According to DD-RSH-CAM, a nitrogen interstitial (N_{i}) in rutile tin(IV) oxide (remark: further charges may be stable) has a (0/-1) CTL above the VBM of 3.88 eV and a (0/-1) CTL below the CBM of 0.27 eV.
According to r²SCAN, a (0001)-oriented Zn2LaBaGe2 surface (space group P-3m1, No. 164) (terminated by a half layer of Ba, with ZnGe beneath) has a direction-averaged surface stress (tensile positive) of 0.4 N/m.
According to r2SCAN on a learned potential's paths, B migration by the vacancy mechanism in AlB2 (space group P6/mmm) (path: the easiest that leads in all three directions) has an energy barrier for 3D migration of 4.61 eV.
At the r2SCAN+rVV10 with HSE06 band edges level, Co on Au's site in Au(SeO3)Cl (space group P-1) (site 2i at 0.0 0.58 0.19) shows a zero-phonon line energy E_ZPL for capture of an electron by the defect with charge +1 of 2.19 eV, a Franck–Condon relaxation energy on electron trapping by the +1 charge state of 0.28 eV, an avg. phonon energy (e⁻ capture at q = +1) of 66 meV, a lower limit of the Huang-Rhys parameter for electron capture at q = +1 of 4.2, a classical barrier height Eb for radiationless electron capture at defect charge +1 of 3.27 eV and a PL peak position for radiative electron capture by the +1 charge state of 1.91 eV.
At the r2SCAN on a learned potential's paths level, migration of the aluminum vacancy in Al13Os4 (space group C2/m, No. 12) (path: the easiest that leads in all three directions) shows an energy barrier for 3D migration of 0.76 eV.
According to HSE06 on a learned potential's paths, migration of the calcium vacancy in scheelite calcium wolframate (ion charge: 2, path: the easiest) has a barrier height for migration of 1.85 eV.
At the r2SCAN with HSE06 band edges level, an oxygen vacancy (VO) in AgTeO3 (space group P2_1/m, No. 11) (site 4f at 0.26 0.06 0.72, in equilibrium with the phases into which the crystal would decompose) shows a defect formation energy with EF halfway between the VBM and CBM of 1.10 eV.
At the r²SCAN level, a (10-11)-oriented Sn5Al4Li9 surface (space group P-3m1, No. 164) (terminated by a half layer of Li, with Sn beneath) shows a direction-averaged surface stress (tensile positive) of 1.4 N/m.
At the HSE level, the (102) surface of PrZnSbO (space group P4/nmm) (ending in ZnO over Sb, from the bulk band edges) (remark: 4f levels left out) shows an IP of 3.91 eV.
According to r²SCAN, a (211)-oriented Al4Pt4Sr3 surface (space group I-43m, No. 217) (Sr2Al-terminated, with 2 Pt beneath) has a work function Φ of 2.92 eV.
At the r²SCAN level, a (101)-oriented Al2Tm3 surface (space group P4_2/mnm, No. 136) (Tm-terminated, with Al beneath) shows an outward displacement of the outermost Tm atoms relative to the slab centre of -0.11 Å.
According to HSE, Ta on Hf's site next to a vacancy of Zr in HfZrO4 (space group Pc) (an ordered alloy) (remark: some electrons of Ta_Hf–v_Zr(-7) may be the host's own; Ta_Hf–v_Zr(-7) may not be converged; Ta_Hf–v_Zr can rearrange into a lower defect) has a (-4/-7) CTL above the VBM of 5.56 eV and a (-4/-7) CTL below the CBM of 0.03 eV.
At the HSE level, a (001)-oriented magnesium dimolybdate surface (space group P2_1/c, No. 14) (O-terminated, with O and MgO2 beneath, from the bulk band edges) shows an IP of 8.59 eV.
According to r²SCAN, a (110)-oriented Sn2Mg3O7 surface (space group Cmc2_1, No. 36) (O-terminated, with Mg and O beneath, from the bulk band edges) has an IP of 7.13 eV.
According to r2SCAN with HSE06 band edges, a nitrogen-on-oxygen substitution (N_{O}) in V2MgAg2BaO8 (space group P-3, No. 147) (site 6g at 0.09 0.33 0.68, in equilibrium with the phases into which the crystal would decompose) has a defect formation energy with EF halfway between the VBM and CBM of 4.22 eV.
According to HSE, the (010) surface of Nb2Te3O11 (space group P21212) (ending in O over Te, from the bulk band edges) has an electron affinity χ of 4.34 eV.
At the HSE level, a nitrogen-on-tellurium substitution (NTe) in InZnAsTe (space group R3m, No. 160) shows a (0/-1) CTL above the VBM of 0.04 eV and a (0/-1) CTL below the CBM of 0.98 eV.
At the r2SCAN on a learned potential's paths level, migration of the yttrium vacancy in ZnRhY (space group Cmcm, No. 63) (path: the easiest) shows a barrier height for migration of 1.27 eV.
According to r2SCAN+rVV10 with HSE06 band edges, a hydrogen interstitial (H_{i}) in Te2Se (space group P6_3mc, No. 186) (in the growth that favours it most) (remark: further charges may be stable) has a defect formation energy with EF halfway between the VBM and CBM of 1.05 eV.
At the r²SCAN level, a (001)-oriented Mg2Sc3 surface (space group P4/mmm, No. 123) (Sc-terminated, with Mg, Sc, Mg and Sc beneath) shows a work function Φ of 3.13 eV.
According to HSE, Mg on Si's site in Si2ON2 (space group Cmc21) has a (+2/0) CTL above the VBM of 0.54 eV, a (+2/0) CTL below the CBM of 6.05 eV, a (0/-1) CTL above the VBM of 1.20 eV, a (0/-1) CTL below the CBM of 5.39 eV, a (-1/-2) CTL above the VBM of 1.86 eV and a (-1/-2) CTL below the CBM of 4.73 eV.
According to r2SCAN with HSE06 band edges, a sulfur vacancy (VS) in Mg2SrS3 (space group P-3m1, No. 164) (site 1b at 0 0 0.5) (remark: further charges may be stable) has an unpaired electron count at charge +2 of 0.00, an unpaired electron count at charge +1 of 1 and an unpaired electron count at charge 0 of 0.00.
At the r2SCAN with HSE06 band edges level, a magnesium vacancy (VMg) in beta-magnesium molybdate (space group C2/m, No. 12) (site 4g at 0 0.18 0, in the growth that favours it most) (remark: further charges may be stable) shows a defect formation energy with EF halfway between the VBM and CBM of 2.33 eV.
At the r2SCAN+rVV10 with HSE06 band edges level, a bromine-on-tellurium substitution (BrTe) in Ba2Ge2Te5 (space group Pna2_1, No. 33) (site 4a at 0.08 0.7 0.55, in the growth that favours it most) shows an E_f(q = +1, EF = E_VBM) of 0.04 eV, an E_f(q = 0, EF = E_VBM) of 1.12 eV and an E_f(q = -1, EF = E_VBM) of 2.25 eV.